First-principles data

According to vdW-DF2, Cl substituting for S in Nb2W2STe7 (P3m1) (1 in 4) (remark: doubtful: it includes the strain energy of another functional's geometry) has a substitution energy E_sub of 0.6 eV.
According to GGA-PBEsol, Cu substituting for Zn in Hg3ZnS2Se2 (Cmm2) (1 in 4) has a substitution energy E_sub of 1.3 eV.
At the TM level, Pb_Ag (next to 3 Te) in Ag2Rb2SeTe (P-6m2) (on 1 of 8 sublattice sites) (remark: doubtful: it includes the strain energy of another functional's geometry) shows a substitution energy E_sub of 1.3 eV.
According to OFR2, Sb substituting for Zr in rock-salt ZrC (Fm-3m) (1 in 16) has a substitution energy E_sub of 6.5 eV.
At the GGA-PBEsol level, Bi_In in ZnGaInO4 (R3m) (on 1 of 4 sublattice sites) shows a substitution energy E_sub of 1.6 eV.
At the PET-MAD-S 1.6 (machine-learned potential) level, Ra_Rb (8-fold site) in HgRb2GeSe4 (I-4) (on 1 of 8 sublattice sites) shows a substitution energy E_sub of -1.5 eV.
According to BEEF-vdW, Au_Ag (site 4 of 7) in Ag13Pd3 (Amm2) (on 1 of 26 sublattice sites) (remark: doubtful: it includes the strain energy of another functional's geometry) has a substitution energy E_sub of -0.2 eV.
At the r2SCAN-L level, Sb_Si (site 4 of 5) in Ta3Si5C8 (Pm) (on 1 of 10 sublattice sites) (remark: doubtful: it includes the strain energy of another functional's geometry) shows a substitution energy E_sub of 1.8 eV.
At the AM05 level, Sn_In in AlInBP3 (Pmn2_1) (on 1 of 4 sublattice sites) (remark: doubtful: it includes the strain energy of another functional's geometry) shows a substitution energy E_sub of 0.8 eV.
According to GGA-PBEsol, I substituting for Te in Ag2ZnGeTe4 (I-42m) (1 in 16) has a substitution energy E_sub of -0.1 eV.
At the GAM level, Pb_Li in RhLiNa2H6 (Fm-3m) (on 1 of 4 sublattice sites) (remark: doubtful) shows a substitution energy E_sub of 3.3 eV.
At the SevenNet-0 (machine-learned potential) level, Li_Mo in A15 Mo3Ge (on 1 of 24 sublattice sites) shows a substitution energy E_sub of -0.1 eV.
At the SG4 level, As_Sn in SnCu2 (P4/nmm) (on 1 of 8 sublattice sites) (remark: doubtful: it includes the strain energy of another functional's geometry) shows a substitution energy E_sub of 0.4 eV.
According to HSE, Zr_Ta in NbTa2B6 (P-31m) (on 1 of 6 sublattice sites) has a substitution energy E_sub of -1.1 eV.
At the rVV10 level, Sb_Mg (site 2 of 2) in Sn5ZnMg2O8 (Pmm2) (on 1 of 4 sublattice sites) shows a substitution energy E_sub of 3.6 eV.
At the r2SCAN+rVV10 level, Fe_Zn in hexagonal ZnTe (P6_3mc) (on 1 of 18 sublattice sites) (remark: doubtful: the run may have ended in a false, metastable or unconverged electronic or spin state) shows a substitution energy E_sub of 1.5 eV.